Calculated properties

[r2SCAN meta-GGA] TiN(111)/orthorhombic Hf0.5Zr0.5O2/TiN(111) stack with 5.6 additional O atoms per nm², O atom (bonded to 2 Zr at 2.03 to 2.09 Å and 1 Hf at 2.05 Å; 3.8 Å into the orthorhombic Hf0.5Zr0.5O2 from the electrode's outer plane that the polarization points away from) in a stack (remark: one small model of the interface; the oxide has a head-to-head domain wall): Bader partial charge q of oxygen (ground state) = -1.33 e, number of extra electrons on the core-ionised atom in bands within approximately 1 eV of the Fermi level = 0.00
[r²SCAN+rVV10] gaseous diethyl ether (Et2O), C atom (bonded to 2 H, O and C; one of 2 alike), isolated molecule: bonded C–H distance = 1.10 Å, bonded C–O distance = 1.41 Å, internuclear distance of the carbon-carbon bond = 1.51 Å
[transition-state theory on r²SCAN+rVV10] clean Ru(0001), HfCl4 adsorbed on a full inhibitor layer of 2,2,6,6-tetramethyl-3,5-heptanedione (enol) (bound by Hthd → C11H19O2* + ½ H2; 1.9 per nm²), 1.57 nm² cell, gas at 10 Pa (remark: not checked against measurements; with estimated vibrations): log₁₀ of the equilibrium fractional surface coverage of the undissociated molecule at 250 °C, reactions excluded = -8.5
[r²SCAN+rVV10] α-cristobalite SiO2(101) with 4.9 single silanols per nm², band of the Si-O stretch of OH bonded to Si (mixed with the motion of the slab's own bonds; one mode per cell) at the reacting site after the step O-H* + RuCp2 → O-Ru(C5H5)* + CpH, 1.6 nm² cell (remark: not checked against measurements; the product may have lower forms): IR intensity per cell with the field normal to the surface = 54 km/mol
[HSE06 ΔSCF on r²SCAN geometries] bixbyite In2O3 (space group Ia-3), Ga on In's site next to a vacancy of O, charge +2, on the In site with 6 O at 2.13 to 2.23 Å, atom: Ga with 5 O at 1.88 to 2.09 Å, part of the defect (remark: such values missed their lab check, which had only other elements): Ga 2p BE shift referenced to the gallium-on-indium defect with charge 0 = 0.81 eV
[PBE0-D3(BJ)/SMD//B3LYP-D4] aqueous cleavage of the Sn-O bond of Sn(OH)3-OZn(OH)(H2O)2 (a cluster model of an oxide of In, Ga, Zn or Sn, such as IGZO or ITO) by HF2⁻, 3 further explicit waters, etchant at 1 mol/L, a path on which the metal first binds the new group (remark: this method missed its lab check; the change with temperature is unreliable; the metal has fewer neighbors than in many solids, so may react far more easily than its film; the metal may hold too few waters; ωB97M-V's barriers on metals are below measured ones; forms with a further bridge, which can be much lower, were left out): log10 of the Eyring rate constant per bond (s⁻¹) at 80 °C and 1 M etchant = 3.9
[HSE06 hybrid DFT] alpha-Si3N4, substitutional Pb impurity at the Si site (Pb_Si), on the 6c site with 4 N neighbours at a mean 1.74 Å (remark: spin-orbit coupling matters here, and is left out; the host's gap may be too narrow): (0/-2) CTL above the VBM = 3.36 eV, (0/-2) CTL below the CBM = 2.77 eV
[ωB97M-V//ωB97X-D3(BJ)] the gas-phase ion-pair formation e⁻ + InH3(OH2) → InH2(OH2)⁺ + H⁻ + e⁻ (remark: not checked against measurements): thermochemical threshold at 0 K = 8.13 eV
[ωB97M-V//ωB97X-D3(BJ)] gaseous AsF2Cl, name: chlorodifluoroarsine: As(4p) character of the attached electron's orbital at the anion's equilibrium geometry = 76 %, F(2p) character of the attached electron's orbital at the anion's equilibrium geometry = 12 %, Cl(3p) character of the attached electron's orbital at the anion's equilibrium geometry = 9 %, rms radius of the anion orbital holding the extra electron after geometry relaxation = 1.7 Å
[ωB97M-V//ωB97X-D3(BJ)] gaseous GaMe2F, name: fluorodimethylgallium: rms radius of the anion orbital holding the extra electron after geometry relaxation = 2.2 Å
[HSE06 on r²SCAN geometries] cubic ZnTe (space group F-43m), 90-degree Shockley partial, Burgers vector 1/6⟨112⟩, line along ⟨110⟩, glide plane (111), lowest core structure found, dipole array with cores 20 Å apart (remark: this method missed its lab check; the cell has little or no gap, so it may not be converged; bands overlap or are partly filled): HOMO position above bulk Ev, both cores considered, bulk bandgap 2.24 eV = 0.83 eV, lowest unoccupied level relative to the bulk VBM (over both cores, bulk band gap 2.24 eV) = 0.83 eV
[harmonic transition-state theory on optB88-vdW//rev-vdW-DF2] dissociation of adsorbed CH2CNH into CH2CN* and H* on Si-terminated NiSi2(111) (remark: the same calculation in rev-vdW-DF2 missed its lab check on barriers): log10 k_fwd (s⁻¹) at 200 °C = -0.7, log10 k_fwd (s⁻¹) at 300 °C = 1.8, log10 k_fwd (s⁻¹) at 400 °C = 3.7, log10 of the site-normalized backward rate constant in s⁻¹ at unit coverages, 300 °C = 2.4, log10 of the reaction probability per incident gas molecule at 300 °C = -0.3
[r2SCAN meta-GGA] amorphous Ga-Zn oxide (Ga:Zn = 1:2), O atom (bonded to 2 Ga and 2 Zn; 2.90 Å from the defect) at an O vacancy holding one H (charge +1; as H on metal; the missing O was bonded to 2 Ga and 1 Zn; nearest metals Ga at 1.8 Å, Zn at 1.9 Å, Zn at 2.5 Å, Ga at 3.2 Å and Zn at 3.6 Å) (remark: not checked against measurements; a learned potential made the glass; includes a lasting rearrangement of the glass; without the cell's charged background, about 0.2 eV higher per unit of positive charge; with the core hole its sign may differ): initial-state O 1s core-level binding energy shift relative to the O average in the defect-free film = -0.01 eV, O 1s binding energy shift without final-state effects, relative to the same atom in the absence of the defect = -0.02 eV
[r²SCAN-D4//PBE0-D3(BJ)] gas-phase reaction Rh(iPr-amd)(C2H4)2 → Rh(C2H4)2 + iPr-amd, iPr-amd: N,N'-diisopropylacetamidinato (remark: not checked against measurements): bond dissociation enthalpy (BDE) at 298 K = 309.5 kJ mol⁻¹
[HSE06 on r²SCAN geometries] glassy InGaZnO4, In atom (bonded to 5 O; 2.73 Å from the defect) at an O vacancy holding one H (charge -1; as H on metal; the missing O was bonded to 1 In and 3 Zn; nearest metals In at 1.4 Å, Zn at 2.2 Å, Zn at 2.4 Å, Zn at 3.0 Å and In at 3.2 Å) (remark: such values missed their lab check, which had only other elements; a learned potential made the glass; metals trap two of the electrons, and in HSE06 such forms are almost never as stable as charge +1; includes a lasting rearrangement of the glass): ¹¹⁵In quadrupolar coupling constant C_Q = 286 MHz
[r²SCAN+rVV10] AlCl3 on clean TiC(100), coverage 0.82 per nm², intact: sum of the net atomic Bader charges over the adsorbate = -0.03 e, adsorption-induced work function change = 0.64 eV
[HSE06 hybrid DFT] 4H-SiC, substitutional Co impurity at the Si site (Co_Si), in its lowest form at each charge (remark: the spin is unsure; not checked against measurements): formation energy relative to the unstrained crystal at -1.5% hydrostatic volume strain, charge -1, Fermi energy at the valence band edge = 82 meV, formation energy relative to the unstrained crystal at +1.5% hydrostatic volume strain, charge -1, Fermi energy at the valence band edge = -82 meV, E_form(ε_biax = -2%) − E_form(ε_biax = 0), (001) plane, q = -1, EF = EV = 98 meV, E_form(ε_biax = +2%) − E_form(ε_biax = 0), (001) plane, q = -1, EF = EV = -302 meV, change in defect formation energy at -1% strain under uniaxial stress along [100] for charge state -1, most favorable orientation, Fermi level at the VBM = -45 meV, change in defect formation energy at +1% strain under uniaxial stress along [100] for charge state -1, most favorable orientation, Fermi level at the VBM = -85 meV
[rev-vdW-DF2//r²SCAN+rVV10] α-AlF3(01-12) with one added AlF3 unit, ligand transfer F* + SiHCl(CH3)2 → H* + SiFCl(CH3)2, which hands H to the added Al atom (originally bonded to 5 F), 1.92 nm² cell (remark: r2SCAN+rVV10 missed its lab check on barriers; a lower path may exist; the barrier may be largely the molecule's release from another site): ΔE‡ relative to the adsorbed state = 1.86 eV, ΔETS (relative to the separated reactants) = 0.95 eV, ETS − E_products(ads) = 1.85 eV, overall activation barrier including product desorption (maximum energy increase from any state to a subsequent one) = 1.86 eV
[scalar-relativistic ωB97M-V] isolated system of one neutral oxygen atom and one neutral lanthanum atom, lowest electronic state found, classical scattering by the repulsive part of the potential, by centre-of-mass energy (remark: not checked against measurements; the basis may hold a barely bound electron too tightly): cross section for momentum transfer at an energy of 3000 eV = 0.430 Å²
[DFT (PBEsol)] single Rh adatom on Rh(111) with a 3:1 Rh:Pt mixed surface layer (remark: not checked against measurements; functionals disagree on its spin; the added element's arrangement is assumed): activation energy for adatom hopping along the easiest direction = 0.222 eV
[r2SCAN meta-GGA] strontium-doped HfO2, monoclinic P21/c polymorph, 3.12% cation-site substitution, 1.56% of O sites vacant as compensation, clamped to the polar phase's (001) plane at 0% biaxial strain, in its own lowest orientation, one quasi-random Hf31SrO63 cell (remark: not checked against measurements): pseudocubic short-axis length = 5.035 Å, intermediate axis length of the pseudocubic unit cell = 5.259 Å, longest edge of the pseudocubic cell = 5.290 Å
[ωB97M-V//ωB97X-D3(BJ)] fragmentation [SiH]⁺ → [Si]⁺ + H (gas phase) (remark: not checked against measurements): dissociation energy (T = 0 K) = 3.26 eV
[PBEsol + Boltzmann transport with a constant relaxation time] NbRh (space group P2/m), r2SCAN structure, axes b < a < c (remark: the same calculation in r2SCAN missed its lab check on Hall coefficients for a constant mean free path; the lattice has imaginary phonons at 295 K in one or more functionals): ordinary RH at 295 K (low-field limit, directional average, negative if electron-like) = 1.26 ×10⁻¹⁰ m³/C
[r²SCAN+rVV10] amorphous hydrogenated silicon carbide (a-SiC:H) containing 42 at.% hydrogen (Si40C44H60 model), one NH3 molecule, at one cell's lowest site, centred 2.8 Å from the nearest atom of the undisturbed glass, closest contact H to H 2.36 Å, at rest (remark: the glass is a bond-switching model): atoms-in-molecules (AIM) net molecular charge = -0.01 e, longest intramolecular bond length = 1.021 Å, largest atomic displacement u_max (glass atoms only) = 0.06 Å, strain energy E_strain of the host glass = 0.01 eV